DFT results

formula  system  functional  remark  result
O vacancy near the amorphous Al2O3/amorphous InGaZnO4 interface  at a depth of 2.5 Å in amorphous InGaZnO4 from interface 2, with 1 Ga, 2 In and 1 Zn nearest neighbors  HSE06 hybrid DFT  one site in one model  total spin magnetization in charge state +2 0.00 μB; shortest Zn-In distance across the vacancy in charge state +2 3.03 Å
gas-phase ion-pair formation e⁻ + As(tBu)Cl2 → As(tBu)Cl⁺ + Cl⁻ + e⁻  -  r2SCAN-D4//ωB97X-D3(BJ)  not checked against measurements  0 K thermochemical threshold energy 7.60 eV
the gas-phase dissociative ionization e⁻ + CF3CH2CHF2 → CHF2CHCF3 + H⁺ + 2 e⁻  parent molecule: 1,1,1,3,3-pentafluoropropane  B2GP-PLYP-D3(BJ)//ωB97X-D3(BJ)  this method's mean absolute error is over its lab check's limit  0 K thermochemical threshold energy 17.94 eV
splitting of adsorbed CH3CHCHC into adsorbed CH3CCHC and one hydrogen adatom on the silicon-terminated (210) face of HfSi (axis lengths b < c < a)  -  r2SCAN+rVV10//rev-vdW-DF2  the same calculation in rev-vdW-DF2 missed its lab check  reaction barrier measured from the adsorbed reactant 1.12 eV